MgCdZn2SeS3 (Cm) was studied in LDA (remark: doubtful: it includes the strain energy of another functional's geometry), where its energy of mixing ΔE_mix (reference states: MgCdZn2S4 and MgCdZn2Se4, both in space group R3m) equals 18.05 meV/atom.
Within r2SCAN, CdMgS2Se2Zn2 (Cm) (remark: doubtful: it includes the strain energy of another functional's geometry) is found to have an energy of mixing ΔE_mix (reference states: MgCdZn2S4 and MgCdZn2Se4, both in space group R3m) of 5.756 meV/atom.